1. Cu2Sr4O7 (C2/m, monoclinic), temperature: 300: derived from AMSET without the carriers' screening of phonons (r2SCAN's bands fitted to HSE06's, with spin-orbit coupling), and from the phonons' Boltzmann equation (r2SCAN+U) maximum n-type thermoelectric figure of merit at 900 K (κ_L scaled from 300 K) 0.15
2. Na10SrSn12 (I-43m): r2SCAN+rVV10 four-phonon scattering rate of heat-carrying phonons normalized to their total rate at room temperature (Boltzmann equation, r2SCAN functional) 15.1 %
3. Sc2SbTe (P63/mmc, hexagonal), (10-12) surface plane: r2SCAN+rVV10 electron work function 2.98 eV
4. Ga6Mn2Zr3 (Pmmn, orthorhombic): r2SCAN, at 300 K with vibrations equilibrium volume at room temperature (r2SCAN + phonons) 17.19 Å3/atom
5. bismuth oxysulphide (Bi2O2S) (I4/mmm, tetragonal), (1 0 1) surface plane: r2SCAN surface formation energy 0.45 J m⁻²
6. PtMgLiGe (F-43m, cubic): r2SCAN E_f -0.66 eV per atom
7. Cu3SrSe3 (R-3, rhombohedral): r2SCAN+rVV10 (remark: without scattering by electrons; metallic, and in good metals electrons carry most of the heat; the lattice part leaves out scattering by electrons, so may be too high) phononic thermal conductivity κ_ph parallel to the crystallographic a axis at room temperature from the BTE at the r2SCAN level 1.26 W/(m·K), κ_ph(300 K) parallel to b from the Peierls–Boltzmann equation at the r²SCAN level 1.26 W/(m·K), lattice contribution to the c-axis thermal conductivity at room temperature from Boltzmann transport theory at the r2SCAN level 1.03 W/(m·K), r2SCAN-BTE orientationally averaged lattice thermal conductivity at room temperature in the isotopically pure limit 1.18 W/(m·K), κ_L along the highest-κ direction at room temperature (r2SCAN, BTE) 1.26 W/(m·K)
8. ilmenite cobalt titanium trioxide, (10-17) surface plane: r2SCAN surface formation energy 0.98 J m⁻²
9. AlScMgO4 (R3m, rhombohedral), (11-23) surface plane: r2SCAN+rVV10 surface formation energy 1.87 J m⁻²
10. Ti3MgO (Cmcm, orthorhombic): r2SCAN K_0 112 GPa
11. YNaSe2 (R-3m, rhombohedral): HSE06 calculated E_gap 2.72 eV
12. IrNiO4 (Cmmm, orthorhombic): r2SCAN+U, with independent particles film k at 248 nm 0.81, index of refraction of the film at 248 nm 1.91
13. In2Mg2Se4S (P-3m1, trigonal): HSEsol net magnetic moment μ 0.00 μB per atom
14. Rb3Ag3As2 (R-3m): a model fitted to full electron-phonon transport (PBEsol, on bands fitted to HSE06's, with spin-orbit coupling) optimised power factor S²σ for hole doping (directional mean, model calibrated on full matrix elements) 7.2 μW/(cm K²)
15. Al2(C8H22N2)(PO4)2F2 (P-1, triclinic), element: O, site: O4: BSE on r2SCAN energy of the first O K-edge peak below the conduction band minimum (BSE) -0.2 eV, O K-edge linear dichroism 2.34 Mb
16. Mg3HgS4 (P-43m): HSE06, with r2SCAN's spin-orbit correction calculated bandgap of the photodiode absorber 2.97 eV